First-principles data

InGaZnO4 with an amorphous structure, O atom (bonded to 1 In, 1 Ga and 2 Zn; 3.44 Å from the defect) at an O vacancy (charge 0; the missing O was bonded to 3 In and 1 Ga; nearest metals In at 1.8 Å, In at 2.0 Å, In at 2.2 Å, Ga at 2.4 Å and Ga at 3.3 Å) by HSE06 on r2SCAN geometries (remark: such values missed their lab check; a learned potential made the glass) => C_Q (e²qQ/h) of ¹⁷O -0.35 MHz